DFT results

crystal & space group & case & theory & remark & EA [eV] \\
\hline
monoclinic ZnBi$_2$F$_8$ & C2/m & (010) face, slab thickness = 3.7 Å & HSE06 hybrid DFT & - & 3.02 \\
rhombohedral In$_5$NAs$_3$Sb & R3m & (11$\bar{2}$0) face, slab thickness = 8.4 Å & r2SCAN meta-GGA & - & 4.41 \\
HgZnS2 & Pna21 & (010) surface, 11.9 Å film & DFT (PBEsol) & - & 4.50 \\
Pb4CdS5 & I4/m & (001) surface, 8.8 Å film & TM & - & 3.35 \\
geikielite (MgTiO$_3$) & - & (10$\bar{1}$1) face, slab thickness = 12.5 Å & r2SCAN meta-GGA & - & 2.70 \\
alpha-Sn & Fd-3m & (311) surface, 7.9 Å film, hydrogen-capped & r2SCAN meta-GGA & - & 3.79 \\
aragonite (CaCO$_3$) & - & (001) face, slab thickness = 7.9 Å & r2SCAN meta-GGA & - & 0.48 \\
trigonal IrSF & P3m1 & 2D form, 4 layers thick & EV93 & doubtful & 3.40 \\